Simulation summary

compound, space group, system, theory, remark, result
amorphous InZnO_x (In/Zn = 5/1), -, "O atom (bonded to 3 In and 1 Zn; 3.06 Å from the defect) at an O vacancy (charge +2; the missing O was bonded to 4 In; nearest metals In at 2.1 Å, In at 2.2 Å, In at 2.3 Å, In at 2.3 Å and In at 3.4 Å)", DFT-r2SCAN, "such values missed their lab check; a learned potential made the glass; includes a lasting rearrangement of the glass; the sign means little, as η is near 1", C_Q(¹⁷O) -2.59 MHz; ηQ 0.96
I2 surface species on a TaSi2(10-12) slab with silicon termination, -, -, RPBE//rev-vdW-DF2, the same calculation in rev-vdW-DF2 missed its lab check, adsorption energy (negative values indicate binding) -0.29 eV; reaction energy of formation from gaseous HI and gaseous H2 -0.22 eV
amorphous InGaZnO4, -, "O atom (neighbours Ga at 1.84 Å (which has 4 O), Zn at 1.88 Å (4 O), In at 2.16 Å (6 O); 2.37 Å from the defect) at interstitial H (charge 0; as H on metal; nearest metals Zn at 2.0 Å, Ga at 2.3 Å, Ga at 2.5 Å, Zn at 2.6 Å and Zn at 2.7 Å)", DFT-r2SCAN, a learned potential made the glass; the structure isn't a minimum in HSE06; this form is never the stable one in HSE06, ¹⁷O a_iso -31.8 MHz; smallest-magnitude principal value of the ¹⁷O hyperfine tensor -12.2 MHz; intermediate-magnitude ¹⁷O A-tensor principal component -12.6 MHz; oxygen-17 principal hyperfine parameter A of largest magnitude -70.7 MHz
Ti, P63/mmc, silicon hopping between interstitial positions, optB86b-vdW on r2SCAN geometries, not checked against measurements, "solution energy at the highest saddle point, relative to bulk Si 1.03 eV"
gaseous HfF(NH3)⁺, -, "singlet, cation of: amminefluorohafnium", ωB97X-D3(BJ), -, Hirshfeld atomic charge of Hf 0.83 e; Hirshfeld atomic charge of F -0.21 e; Hirshfeld charge of the ammine ligand 0.39 e
clean Si0.5Ge0.5(001)-2×1, -, "band of the scissor of AsH2 bonded to Si (one mode per cell) at the reacting site after the step AsH3(g) → AsH2* + H* (at the two atoms of one dimer (bare Si and bare Si)), 2.5 nm² per periodic cell", DFT-PBEsol, not checked against measurements; the product may have lower forms, infrared band strength per cell for out-of-plane polarisation 1.2 km/mol
gaseous RuO3F2, -, name: difluorotrioxoruthenium, ωB97M-V//ωB97X-D3(BJ), "not checked against measurements; unsure, as CCSD(T) disagrees; spin-contaminated", IE_ad (rearranged cation structure) 9.96 eV; EA_v 4.84 eV; AEA 5.11 eV
gas-phase reaction Al(dmap)I2 → Al(CH3N(CH2)CH2CH(CH3)O)I + HI, -, dmap: 1-dimethylamino-2-propoxide, PBE0-D3(BJ), "a bond opens before this saddle, over an unknown barrier", "magnitude of the imaginary frequency at the transition state 67 1/cm; transition-state C–H bond length for the bond being broken 1.912 Å; transition-state Al–I bond length for the bond being broken 3.395 Å; dTS(I-H), forming bond 1.706 Å"